Computed values

WC gives Fe7Co4Mn3 (space group No. 123) a density of states within about 0.4 eV of the Fermi energy of 1.036 states/eV per atom, a spin polarization near the Fermi level of 5.59 % and a highest spin magnetic moment among all atomic sites of 2.789 μ_B.
DFT (LDA) gives MnFePtNi (space group No. 65) (pressure: 4.5 GPa) (remark: doubtful) a net magnetization of 0.78 μ_B/atom.
revPBE+D3(BJ) gives NaMgAs (space group No. 129) ((001) in-plane biaxial strain of +2.4%) a calculated VBM–CBM gap of 1.30 eV.
PBE+D3(BJ) gives W4SSe7 (space group P3m1) (-2% biaxial strain in the (0001) plane) a cell volume per atom of 18.8 Å3/atom.